Simulation summary

## ScBi2Se2S2Cl in Cm
r2SCAN results
calculated bandgap energy: 1.73 eV

## Cs3CdBr5 in #140, Al-for-Cd substitution, 1/4 substitution
WC results
remark: doubtful
total spin moment ms of the cell: 0.500 Bohr magnetons
max. atomic spin moment ms: 0.216 Bohr magnetons

## LaTl5Te4 in C2/m, (110) surface, 8.9 Å film
HSE12 results
E_vac − E_CBM: 3.01 eV

## LaPd8In2 in #2
PET-OMat-S (machine-learned potential) results
bulk elastic modulus: 115 GPa

## Ti2Si in #157, neutral H interstitial defect, calculated in a cell of 27 atoms
PBEsol results
electronic density of states near the Fermi level (within about 0.4 eV): 0.638 states/eV per atom

## Y6RhIn2 in #189
r2SCAN results
electronic density of states near the Fermi level (within about 0.4 eV): 1.239 states/eV per atom

## Ga6Al2N5As3 in #1, neutral Al vacancy (next to 2 N), 32-atom host supercell, chemical potentials taken from the elemental phases
r2SCAN+SOC results
remark: doubtful: it includes the strain energy of another functional's geometry
E_form: 2.62 eV

## Ca3ZnMnO6 in #167, In-for-Zn substitution, 1/4 substitution
AM05 results
remark: not the ground state
total spin moment ms of the cell: 11 Bohr magnetons
max. atomic spin moment ms: 2.240 Bohr magnetons

## RbWCl6 in #166, vanadium-for-W substitution, 1/4 substitution
r2SCAN results
near-EF spin polarization: 87.80 %
total spin moment ms of the cell: 3 Bohr magnetons
max. atomic spin moment ms: 0.979 Bohr magnetons

## Sr3BeN2O in #123, neutral Be vacancy, 28-atom host supercell, chemical potentials taken from the elemental phases
PBEsol results
E_form: 4.81 eV

## Ti3GaCN in #164, neutral Ti vacancy (next to 3 N), 48-atom host supercell, chemical potentials taken from the elemental phases
MS0 results
remark: doubtful: it includes the strain energy of another functional's geometry
E_form: 3.02 eV

## Al6C3N2 in #166, B-for-C substitution (4-fold site), 1/12 substitution
r2SCAN results
lattice constant a: 3.261 Å
c-axis length: 40.50 Å
average distance from the impurity site to the 4 nearest atoms: 2.007 Å
change in cell volume per atom: 0.919 %

## TiMnIrZn, (110) thin film, with a thickness of about 8 Å
r2SCAN results
remark: doubtful
workfunction: 4.57 eV

## MoCo3Al2 in #123
HSE06 results
calculated bandgap energy: 0.00 eV

## matlockite-type calcium hydride chloride, neutral Ca vacancy, 48-atom host supercell, chemical potentials taken from the elemental phases
HSE06 results
remark: doubtful: it includes the strain energy of another functional's geometry
E_form: 8.64 eV

## Ga2MnWO8 in #65, Hg-for-Ga substitution, 1/8 substitution
r2SCAN+rVV10 results
remark: doubtful
total spin moment ms of the cell: 11 Bohr magnetons

## Pb8Sn2S5Se5 in #2, neutral Sn antisite on the Pb site (site 4 of 4), 40-atom host supercell, chemical potentials taken from the elemental phases
PBEsol results
E_form: 0.18 eV

## CrIr3 in #221
PBEsol+DMFT results
largest local d moment surviving at long times in the paramagnet: 1.003 Bohr magnetons
largest instantaneous d-electron local moment: 2.251 Bohr magnetons

## CaCdI4 in #12, ultrathin sheet, 1 layer thick
HSE06+D3 results
electron band mass: 0.43 m₀

## pyrite-type magnesium dioxide, Ni-for-Mg substitution, 1/16 substitution
r2SCAN results
total spin moment ms of the cell: 2 Bohr magnetons
max. atomic spin moment ms: 1.646 Bohr magnetons

## Ir7Ni in #225, Pt-for-Ni substitution, 1/4 substitution
HSE06 results
electronic density of states near the Fermi level (within about 0.4 eV): 0.638 states/eV per atom
near-EF spin polarization: -7.87 %

## SnSb3Te6 in Cm
LDA results
electronic density of states near the Fermi level (within about 0.2 eV): 0.364 states/eV per atom

## SrAsF in #63
HSE06 results
cell volume per atom: 20.9 Å3/atom

## Sc4Co3Zn in #123, In-for-Zn substitution, 1/4 substitution
PBEsol results
electronic density of states near the Fermi level (within about 0.4 eV): 0.579 states/eV per atom
near-EF spin polarization: 8.39 %
max. atomic spin moment ms: 0.458 Bohr magnetons